crystal; case; theory; remark; NQCC C_Q for ¹⁷O [MHz]; asymmetry parameter η of the electric field gradient tensor
a-InGaZnO₄ model prepared by cooling at 3 K/ps; "O atom (neighbours Ga at 1.90 Å (which has 3 O), Zn at 1.97 Å (4 O), In at 2.14 Å (5 O); 1.94 Å from the defect) at an O vacancy holding one H (charge -1; as H on metal; the missing O was bonded to 3 Ga; nearest metals Ga at 1.9 Å, Ga at 2.4 Å, Ga at 2.5 Å, Ga at 2.7 Å and Zn at 3.4 Å)"; r2SCAN meta-GGA; "such values missed their lab check; a learned potential made the glass; it may ionize in a larger cell; metals trap two of the electrons, and in HSE06 such forms are almost never as stable as charge +1; the sign means little, as η is near 1"; 4.35; 0.99